First-principles data

Within r2SCAN+rVV10, Ca2Y6S7 in Fm-3m is found to have a density of 4.15 g/cc, an energy above the convex hull of competing phases of 12 meV/atom, a cohesive energy (E_coh) of 5.66 eV/atom and a N(EF) of 0.22 per eV per atom.

Within DFT (r2SCAN), NaZr4Se5 in P63/mmc, No. 194 is found to have a density of 6.21 g/cc, a cohesive energy (E_coh) of 5.18 eV/atom and a N(EF) of 0.398 per eV per atom.

ordered Cd0.8Zn0.2 in P-3m1, No. 164 was studied in r2SCAN+rVV10, where its density equals 8.60 g/cc, its cohesive energy (E_coh) equals 1.34 eV/atom and its N(EF) equals 0.293 per eV per atom.

KHgBi in P63/mmc, No. 194 was studied in r2SCAN+rVV10, where its density equals 6.98 g/cc, its cohesive energy (E_coh) equals 1.76 eV/atom and its N(EF) equals 0.06 per eV per atom.

V3W2Si3 in P3, No. 143 was studied in DFT (r2SCAN), where its density equals 9.25 g/cc, its energy above the convex hull of competing phases equals 54 meV/atom, its cohesive energy (E_coh) equals 5.92 eV/atom and its N(EF) equals 0.58 per eV per atom.

Within DFT (r2SCAN), Ba3WN4 in Pbca is found to have a density of 6.24 g/cc, an energy above the convex hull of competing phases of -193 meV/atom and a cohesive energy (E_coh) of 5.29 eV/atom.

Ta4Si5As3 in P4mm, No. 99 was studied in DFT (r2SCAN), where its density equals 9.49 g/cc, its energy above the convex hull of competing phases equals 22 meV/atom, its cohesive energy (E_coh) equals 5.82 eV/atom and its N(EF) equals 0.22 per eV per atom.

Within r2SCAN+rVV10, Zn4In3Al5Se16 in P-4, No. 81 is found to have a density of 4.75 g/cc, an energy above the convex hull of competing phases of 2 meV/atom and a cohesive energy (E_coh) of 3.62 eV/atom.